Calculated properties

Task: estimate the derived from HSE06, and from the study of doping limits (r2SCAN+rVV10, against HSE06's band edges) result for BeTe4Zn3 in P-43m.
Answer: span between the two doping limits 2.41 eV

Task: estimate the derived from HSE06, and from the study of doping limits (r2SCAN+rVV10, against HSE06's band edges) result for Cd2Sn2Sb3As in C2.
Answer: span between the two doping limits 0.80 eV